Simulation summary

| compound | symmetry | functional | result |
|---|---|---|---|
| Ba1 Be2 F8 Tl2 | R-3m | r2SCAN+rVV10 | calculated smallest direct gap 5.49 eV; calculated SOC-corrected band gap 5.10 eV |
| H8 K2 Sr1 Zn2 | R-3m | r2SCAN + SOC | spin splitting of the valence band 0.00 meV; α (VB spin splitting) 0.00 eV Å; spin splitting of the conduction band 0.00 meV; spin-splitting coefficient αCB 0.00 eV Å |
| Ac2FeN3 | Immm | r2SCAN | convex hull distance ΔE_hull 33 meV atom⁻¹; cohesive energy 5.37 eV per atom; ρ 9.30 g/cc; formation energy per atom including spin-orbit coupling -1.024 eV per atom |
| Ca3 Sr1 Zn1 | P21/m | r2SCAN | mean atomic volume 39.6 Å³/atom |
| Ca1 In1 Sn4 | Cmmm | r2SCAN | plasma frequency 6.45 eV; RMS Fermi velocity 9.36 ×10⁵ m/s; ρ0 × λ 11.8 ×10⁻¹⁶ Ω m²; plasma frequency along the direction where it is lowest 4.55 eV; largest principal plasma frequency 7.47 eV; figure of merit ρλ along the optimal transport axis 9.07 ×10⁻¹⁶ Ω m² |
| Ba2GeS3F2 | Pnma | HSE06 | calculated smallest direct gap 4.02 eV; calculated SOC-corrected band gap 3.77 eV |
| La4 Rh2 Ru1 | C2/m | r2SCAN | L* 78; a* 1; CIE 1976 b* coordinate -2; CIELAB chroma 2 |
| Al5 Ga1 Zn1 | P4/mmm | r2SCAN | formation energy from the elements 0.10 eV per atom |